Simulation summary

LDA on r2SCAN+rVV10 geometries gives a substrate-free alpha-Ga$_2$O$_3$ film (R$\bar{3}$c corundum) with (11$\bar{2}$0) orientation and 6 layers of cations (H$_2$O adsorbed on both surfaces at 4 per 39 Å² each, indexed to lattice parameters 5.0, 5.0 and 13.4 Å) (remark: not checked against measurements) an energy relative to the bulk β (C2/m) phase and free H2O at 0 K of -210.4 meV per cation and an energy of the crystal that it was cut from relative to the bulk β (C2/m) phase of -6.1 meV per cation.